Benchmark for rock-salt CsF (Fm-3m)

### Lattice constant a
| source | value | notes |
|---|---|---|
| experiment | 6.02 Å | NaCl structure, 293 K |
| experiment | 6.01 Å | rock-salt, 298 K |
| rev-vdW-DF2 | 6.002 Å | calculated |
| HSEsol | 5.944 Å | calculated |
| rVV10 | 5.989 Å | calculated |
| r2SCAN | 6.014 Å | calculated |
| r²SCAN+rVV10 | 5.949 Å | calculated |
| BLYP | 6.216 Å | calculated |
| PBEsol | 5.957 Å | calculated |
| optB86b-vdW | 5.988 Å | calculated |
| PBE+D3 | 6.049 Å | calculated |
| PBE0 | 6.066 Å | calculated |
| PBE | 6.117 Å | calculated |
| revTPSS | 6.064 Å | calculated |
| HSE06 | 6.066 Å | calculated |
| LDA | 5.812 Å | calculated |

### Shear modulus
| source | value | notes |
|---|---|---|
| experiment | 9.61 GPa | NaCl structure, polycrystal, 298 K, Voigt-Reuss-Hill average of single-crystal constants, from single-crystal elastic constants |
| rev-vdW-DF2 | 10.8 GPa | calculated |
| r2SCAN | 10.7 GPa | calculated |
| HSE06 | 10 GPa | calculated |
| RPBE | 7.67 GPa | calculated |
| PBE | 9.54 GPa | calculated |
| PBEsol | 10.95 GPa | calculated |
| r²SCAN+rVV10 | 11 GPa | calculated |
| B3LYP | 9.95 GPa | calculated |
| optB88-vdW | 11.1 GPa | calculated |
| revTPSS | 9.66 GPa | calculated |
| LDA | 12.03 GPa | calculated |
| optB86b-vdW | 10.9 GPa | calculated |
| HSE06+D3 | 11.1 GPa | calculated |
| PBE0 | 10.1 GPa | calculated |

### Thermal expansion at 300 K
| source | value | notes |
|---|---|---|
| experiment | 31.7 10⁻⁶/K | B1, 303 to 348 K |
| experiment | 32 10⁻⁶/K | NaCl type |
| experiment | 33.6 10⁻⁶/K | NaCl structure, 250 K |
| PET-OMAD-S (machine-learned potential) | 36.78 10⁻⁶/K | calculated |
| r2SCAN | 31.8 10⁻⁶/K | calculated |
| PBEsol | 35.09 10⁻⁶/K | calculated |
| PBEsol, quasi-harmonic to first order | 37.9 10⁻⁶/K | calculated |
| LDA | 25.33 10⁻⁶/K | calculated |
| PBE | 43.54 10⁻⁶/K | calculated |